S1 Sc1 Si1 [P4/nmm, #129] by DFT-PBEsol => ω_log 26.6 meV, λL (clean limit) 43 nm, coherence length ξ of the defect-free superconductor 2553 nm, λ × mean-squared phonon energy 322 meV²
B1 Be1 Ti1 [P63/mmc, #194] by DFT-PBEsol => ω_log 40.4 meV, λ × mean-squared phonon energy 664 meV²
Li3 Mg1 Pb4 [Im-3m, #229] by DFT-PBEsol => ω_log 5.9 meV, λL (clean limit) 32 nm, coherence length ξ of the defect-free superconductor 347 nm, Fermi-surface variation of the superconducting energy gap Δ 44 %, λ × mean-squared phonon energy 92 meV²
AgTaS2 [P-6m2] by DFT-PBEsol => ω_log 4.0 meV, λL (clean limit) 119 nm, coherence length ξ of the defect-free superconductor 480 nm, Fermi-surface variation of the superconducting energy gap Δ 169 %, λ × mean-squared phonon energy 91 meV²
C1 N1 Nb1 Ti1 [R3m, #160] by DFT-PBEsol => ω_log 33.0 meV, λL (clean limit) 38 nm, coherence length ξ of the defect-free superconductor 112 nm, Fermi-surface variation of the superconducting energy gap Δ 36 %, λ × mean-squared phonon energy 1118 meV²
A15 Mo3Sn [Pm-3n, #223] by DFT-PBEsol => ω_log 20.8 meV, λL (clean limit) 45 nm, coherence length ξ of the defect-free superconductor 675 nm, λ × mean-squared phonon energy 222 meV²
Ac1 As2 Ru2 [I4/mmm, #139] by DFT-PBEsol => ω_log 10.1 meV, λL (clean limit) 63 nm, coherence length ξ of the defect-free superconductor 106 nm, Fermi-surface variation of the superconducting energy gap Δ 79 %, λ × mean-squared phonon energy 154 meV²
Hf1 Ta1 Tc1 [Cmcm, #63] by DFT-PBEsol => ω_log 16.1 meV, λL (clean limit) 44 nm, coherence length ξ of the defect-free superconductor 553 nm, Fermi-surface variation of the superconducting energy gap Δ 78 %, λ × mean-squared phonon energy 153 meV², depairing critical current density in the clean limit 10 MA/cm²
Al1 Re2 Si2 [I4/mmm, #139] by DFT-PBEsol => ω_log 19.6 meV, λL (clean limit) 54 nm, coherence length ξ of the defect-free superconductor 423 nm, Fermi-surface variation of the superconducting energy gap Δ 76 %, λ × mean-squared phonon energy 295 meV²
H1 Hf2 Tc1 [I-4m2, #119] by DFT-PBEsol => ω_log 15.6 meV, λL (clean limit) 70 nm, coherence length ξ of the defect-free superconductor 343 nm, λ × mean-squared phonon energy 361 meV², thermodynamic critical field Hc at 0 K 11 mT
Cu1 Li2 Si2 [I41/amd, #141] by DFT-PBEsol => ω_log 27.3 meV, λ × mean-squared phonon energy 317 meV²
As2 Ba1 Ir2 [I4/mmm, #139] by DFT-PBEsol => ω_log 10.9 meV, λL (clean limit) 61 nm, coherence length ξ of the defect-free superconductor 172 nm, Fermi-surface variation of the superconducting energy gap Δ 48 %, λ × mean-squared phonon energy 130 meV²
Sc2TaWC4 [R-3m] by DFT-PBEsol => ω_log 22.2 meV, λL (clean limit) 75 nm, coherence length ξ of the defect-free superconductor 35 nm, Fermi-surface variation of the superconducting energy gap Δ 47 %, λ × mean-squared phonon energy 1355 meV²
Li1 Sb2 Sn2 [R-3m, #166] by DFT-PBEsol => ω_log 6.2 meV, λL (clean limit) 62 nm, coherence length ξ of the defect-free superconductor 289 nm, Fermi-surface variation of the superconducting energy gap Δ 26 %, λ × mean-squared phonon energy 76 meV²
Cd2 La1 [P6/mmm, #191] by DFT-PBEsol => ω_log 8.0 meV, λL (clean limit) 57 nm, coherence length ξ of the defect-free superconductor 164 nm, Fermi-surface variation of the superconducting energy gap Δ 68 %, λ × mean-squared phonon energy 59 meV²
LiRh2P [Fm-3m] by DFT-PBEsol => ω_log 16.3 meV, λ × mean-squared phonon energy 123 meV², thermodynamic critical field Hc at 0 K 0 mT
LaCuSn3 [I4mm] by DFT-PBEsol => ω_log 4.6 meV, λL (clean limit) 52 nm, coherence length ξ of the defect-free superconductor 215 nm, Fermi-surface variation of the superconducting energy gap Δ 36 %, λ × mean-squared phonon energy 56 meV²
Cu1 Pb1 Y1 [P63mc, #186] by DFT-PBEsol => ω_log 12.3 meV, λ × mean-squared phonon energy 17 meV²
CuBe [Cmcm] by DFT-PBEsol => ω_log 27.9 meV, λ × mean-squared phonon energy 471 meV²
Cd1 Ni3 Zn2 [P4/mmm, #123] by DFT-PBEsol => ω_log 13.8 meV, λ × mean-squared phonon energy 40 meV²
Ti2AlN [P63/mmc] by DFT-PBEsol => ω_log 34.8 meV, λ × mean-squared phonon energy 480 meV²
As1 Cu1 Na1 [P4/nmm, #129] by DFT-PBEsol => ω_log 12.5 meV, λ × mean-squared phonon energy 76 meV²
Li2ZnSi [P63/mmc] by DFT (r2SCAN) => ω_log 24.9 meV, λep⟨(ħω)²⟩ with the r²SCAN functional 191 meV²
Pt1 Ra2 [P-3m1, #164] by DFT-PBEsol => ω_log 5.3 meV, λ × mean-squared phonon energy 6 meV²